crystal & symmetry & method & result \\
\hline
NaMn2FeO4 & I-42m & r²SCAN+U & magnetization M 0.62 μ_B/atom \\
monoclinic LuMgV₂O₆ & P2₁ & r²SCAN+U & formation energy per atom -2.97 eV/atom \\